## non-crystalline InGaZnO4, O atom (bonded to 2 Ga and 1 Zn; 3.10 Å from the defect) at interstitial H (charge -1; as a hydroxyl; nearest metals Ga at 2.4 Å, Zn at 2.7 Å, In at 2.7 Å, Ga at 2.9 Å and Ga at 3.0 Å)
HSE06 on r2SCAN geometries results
remark: such values missed their lab check; a learned potential made the glass; metals trap two of the electrons, and in HSE06 such forms are almost never as stable as charge +1; includes a lasting rearrangement of the glass
¹⁷O quadrupolar coupling constant C_Q: 6.14 MHz